Calculated properties

RPBE//rev-vdW-DF2 predicts that the reaction tmeda* → CH3N(CH3)CH2CHN(CH3)CH3* + H* on Ni-terminated δ-Ni2Si(100) (axes b < a < c) (tmeda: tetramethylethylenediamine) has an activation barrier from the adsorbed reactant of 1.32 eV and an energy of the transition state relative to the gas-phase reactant of 0.55 eV.